First-principles data

r2SCAN+rVV10 run on V3Se2S4 [P3m1] finished: magnetic moment = 0.0 μB per atom
r2SCAN run on Li3Bi2PuS6 [C2/m] finished: magnetic moment = 0.0 μB per atom
r2SCAN run on Ba2LaRhO6 [Fm-3m] finished: magnetic moment = 0.2 μB per atom
r2SCAN+U run on CoSi(BO3)2 [R-3] finished: magnetic moment = 0.3 μB per atom
r2SCAN run on V4Rh2Pt3 [C2/m] finished: magnetic moment = 0.0 μB per atom
r2SCAN run on CeCu2Si2 [I4/mmm] finished: magnetic moment = 0.0 μB per atom
r2SCAN+U run on Ba2Cu2RhF12 [P-1] finished: magnetic moment = 0.0 μB per atom
r2SCAN+U run on CeTiO3Br [C2/m] finished: magnetic moment = 0.2 μB per atom
r2SCAN run on La2CuGa [P4/mmm] finished: magnetic moment = 0.1 μB per atom
r2SCAN+U+rVV10 run on RbCdCrBr6 [P312] finished: magnetic moment = 0.3 μB per atom
r2SCAN run on Fe7Ge3 [C2/m] finished: magnetic moment = 1.8 μB per atom
r2SCAN run on LiAg4Cl7 [Cm] finished: magnetic moment = 0.1 μB per atom
r2SCAN+rVV10 run on KAl2Br8 [P-1] finished: magnetic moment = 0.0 μB per atom
r2SCAN run on Co3PdAl4 [P4/mmm] finished: magnetic moment = 0.0 μB per atom
r2SCAN+U run on Cu3SnO4 [I-42m] finished: magnetic moment = 0.1 μB per atom
r2SCAN run on MoMnAl2 [P4mm] finished: magnetic moment = 0.0 μB per atom
r2SCAN+rVV10 run on K2AgU3Se8 [Cm] finished: magnetic moment = 0.4 μB per atom
r2SCAN run on VZnAl2 [I-4m2] finished: magnetic moment = 0.3 μB per atom
r2SCAN run on BaAg(SO4)2 [C2/m] finished: magnetic moment = 0.0 μB per atom
r2SCAN run on UPu4O10 [I4/m] finished: magnetic moment = 1.2 μB per atom
r2SCAN run on UPt2 [Cmcm] finished: magnetic moment = 0.0 μB per atom
r2SCAN run on Ti2Mn3Co [R-3m] finished: magnetic moment = 1.2 μB per atom
r2SCAN+U+rVV10 run on TlCaFeCl5 [C2/c] finished: magnetic moment = 0.0 μB per atom
r2SCAN run on Zr2Fe3Ni [P63/mmc] finished: magnetic moment = 0.0 μB per atom